{"compound": "orthorhombic ScAgBaTe3", "space_group": "No. 63", "system": "neutral silver vacancy (VAg), Ag-rich chemical potentials", "method": "DFT-r2SCAN", "formation energy [eV]": 0.3}
{"compound": "MgB2S4", "space_group": "P42/m", "method": "r2SCAN+rVV10", "volume [Å³/atom]": 23}
{"compound": "tetragonal Pd6RhCe", "space_group": "No. 123", "method": "DFT-r2SCAN", "density [g/cm³]": 11.39, "energy above competing phases [meV/atom]": 81, "cohesive energy [eV/atom]": 4.64, "states at Fermi level [per eV per atom]": 0.97}
{"compound": "Mn2Ni3Ga", "space_group": "P63/mmc", "method": "DFT-r2SCAN", "formation energy [eV/atom]": -0.3}
{"compound": "hexagonal Ta3LaSe6", "space_group": "No. 193", "method": "DFT-HSE06", "calculated least direct gap [eV]": 1.08, "calculated band gap with spin-orbit coupling [eV]": 0.62}
{"compound": "rhombohedral Sn2KCsO3", "space_group": "No. 155", "method": "DFT-r2SCAN", "volume [Å³/atom]": 24}
{"compound": "tetragonal ThSc2RbTe2", "space_group": "No. 123", "method": "DFT-r2SCAN", "net magnetic moment [μB/atom]": 0.0}
{"compound": "orthorhombic NiSbO4", "space_group": "No. 65", "method": "DFT-r2SCAN", "shear modulus [GPa]": 63, "Young's modulus [GPa]": 172}
{"compound": "cubic scandium monotelluride(100)", "space_group": "No. 225", "method": "r2SCAN+rVV10", "work function [eV]": 3.5}
{"compound": "cubic zinc(II) sulfate", "space_group": "No. 216", "method": "DFT-r2SCAN", "density [g/cm³]": 2.27, "energy above competing phases [meV/atom]": 96, "experiment": "ZnSO4 (Pnma): density = 3.8 g/cm³"}
{"compound": "trigonal Zn2Hg2Ta8C7", "space_group": "No. 164", "method": "DFT-r2SCAN", "net magnetic moment [μB/atom]": 0.0}
{"compound": "tetragonal Ru8Ta10Ba", "space_group": "No. 123", "method": "DFT-r2SCAN", "formation energy [eV/atom]": -0.2}
{"compound": "rhombohedral SnMg26As18", "space_group": "No. 166", "method": "r2SCAN+rVV10", "formation energy [eV/atom]": -0.7}
{"compound": "triclinic V3BiSr4Rb4O16", "space_group": "No. 1", "method": "DFT-r2SCAN", "net magnetic moment [μB/atom]": 0.0}
{"compound": "BaY4Pt5", "space_group": "Pnma", "system": "(100) surface", "method": "DFT-r2SCAN", "surface energy [J/m2]": 0.5}
{"compound": "tetragonal cadmium oxyorthosilicate", "space_group": "No. 129", "method": "G0W0@r2SCAN (with r2SCAN's spin-orbit coupling added)", "calculated least direct gap by G0W0 with spin-orbit coupling [eV]": 2.85, "calculated excess of the least direct gap over the band gap by G0W0 with spin-orbit coupling [eV]": 0.00}
{"compound": "monoclinic InAgGeSe2S2", "space_group": "No. 5", "method": "DFT-r2SCAN", "bulk modulus [GPa]": 32}
{"compound": "cubic SrNaSb", "space_group": "No. 216", "method": "r2SCAN+rVV10", "volume [Å³/atom]": 37}
{"compound": "VAs2", "space_group": "I4/mcm", "system": "(112) surface", "method": "DFT-r2SCAN", "surface energy [J/m2]": 0.8}
{"compound": "γ-NiZrH3(021)", "method": "PET-MAD, on structures that it relaxed and DFT didn't", "remark": "on (021), nearest to Ni", "barrier to splitting adsorbed H2 by a learned potential, which relaxed the structures [eV]": 0.18, "transition-state energy for splitting H2 by a learned potential, which relaxed the structures [eV]": -0.04, "energy of H2's fragments side by side by a learned potential, which relaxed the structures [eV]": -0.13}
{"compound": "monoclinic Al13Zr5Ge2(31-1)", "space_group": "No. 12", "method": "DFT-r2SCAN", "surface energy [J/m2]": 1.7}
{"compound": "triclinic Y7Na3Ge2S8", "space_group": "No. 1", "method": "HSEsol", "volume [Å³/atom]": 22}
{"compound": "Ti13Si3B20", "space_group": "P-6m2", "method": "DFT-PBEsol", "net magnetic moment [μB/atom]": 0.0}
{"compound": "hexagonal CoFeP(10-10)", "space_group": "No. 189", "method": "DFT-r2SCAN", "surface energy [J/m2]": 2.2}
{"compound": "hexagonal W2PdN3", "space_group": "No. 187", "method": "DFT-PBEsol", "bulk modulus [GPa]": 318}
{"compound": "orthorhombic W2HfB3(130)", "space_group": "No. 63", "method": "DFT-r2SCAN", "work function [eV]": 4.4}
{"compound": "cubic Ga4Ni12C3", "space_group": "No. 229", "method": "DFT-r2SCAN", "net magnetic moment [μB/atom]": 0.0}
{"compound": "trigonal titanium(IV) oxide", "space_group": "No. 150", "method": "DFT-PBEsol", "bulk modulus [GPa]": 214, "experiment": "TiO2 (rutile, P42/mnm): bulk modulus = 206 GPa"}
{"compound": "triclinic Be2Ga2V6O20·H2O", "space_group": "No. 1", "method": "DFT-r2SCAN", "bulk modulus [GPa]": 12}
{"compound": "cubic Zn17Zr3(110)", "space_group": "No. 204", "method": "DFT-r2SCAN", "surface energy [J/m2]": 1.3}
{"compound": "monoclinic dibismuth tetroxide", "space_group": "No. 15", "method": "DFT-r2SCAN", "density [g/cm³]": 9.33, "energy above competing phases [meV/atom]": -1, "cohesive energy [eV/atom]": 3.75}
{"compound": "orthorhombic CoVP", "space_group": "No. 62", "method": "DFT-r2SCAN", "volume [Å³/atom]": 11}